DFT results

Q: What does DFT (r2SCAN) give for As6 N1 P1 Sn4 Zn4 in P1 (remark: doubtful: it includes the strain energy of another functional's geometry)?
A: The energy of mixing from Zn2Sn2PAs3 and Zn2Sn2NAs3 in the C2 structure is 14.65 meV/atom.